First-principles data

When a surface Si atom (bonded to 2 Si and 3 Ti, and to O of the adsorbate; level with the adsorbate-free surface's top heavy atom) beside intact adsorbed HCHO on bare C54-TiSi2(001) (coverage 0.64 per nm²) is calculated with r²SCAN+rVV10 (remark: the thin slab distorts; the surface is metastable, as it has a lower form), the minimum Si–Si bond length is 2.51 Å, the maximum bond distance r_max(Si–Si) is 2.54 Å, the distance from Si to its nearest bonded Ti neighbour is 2.60 Å, the longest Si–Ti bond length is 2.95 Å and the d(Si–O_ads) is 1.80 Å.